Task: estimate the r²SCAN result for Y$_3$Ni$_2$Cu$_4$ (space group C2/m).
Answer: colour CIELAB (L*) 80, colour CIELAB (a*) 0.00, colour CIELAB (b*) -1 and colour CIELAB (C*) 1

Q: What does r²SCAN give for CaLaC$_4$ (space group C2/m)?
A: The colour CIELAB (L*) is 42, the colour CIELAB (a*) is 48, the colour CIELAB (b*) is 16 and the colour CIELAB (C*) is 51.

Q: What does r²SCAN give for covellite cupric sulfide?
A: The colour CIELAB (L*) is 50, the colour CIELAB (a*) is -5, the colour CIELAB (b*) is -17 and the colour CIELAB (C*) is 17.

Q: What does r²SCAN give for TaNi4Al3 (space group R-3m)?
A: The colour CIELAB (L*) is 74, the colour CIELAB (a*) is 0.00, the colour CIELAB (b*) is 0.00 and the colour CIELAB (C*) is 0.00.

Task: estimate the r²SCAN result for Ba$_5$Mg$_4$Zn$_4$ (space group I4/m).
Answer: colour CIELAB (L*) 80, colour CIELAB (a*) 4, colour CIELAB (b*) 1 and colour CIELAB (C*) 5

Q: What does r²SCAN give for La2Rh6P (space group Fm-3m)?
A: The colour CIELAB (L*) is 74, the colour CIELAB (a*) is 10, the colour CIELAB (b*) is 4 and the colour CIELAB (C*) is 10.

Task: estimate the r²SCAN result for ZrRu2 (space group Fd-3m).
Answer: colour CIELAB (L*) 89, colour CIELAB (a*) -4, colour CIELAB (b*) 4 and colour CIELAB (C*) 5

Task: estimate the r²SCAN result for FePd$_2$Zn (space group P4/mmm).
Answer: colour CIELAB (L*) 78, colour CIELAB (a*) 3, colour CIELAB (b*) -2 and colour CIELAB (C*) 4